First-principles data

PBEsol predicts that orthorhombic Sr₂ZrTiO₆ (space group Amm2, orthorhombic) (under an applied pressure of 8 GPa) has a volume per atom of 12.5 Å3/atom.

PBEsol gives tetragonal SrPd₂BiP (space group I4mm, tetragonal) a volume per atom of 21.3 Å3/atom.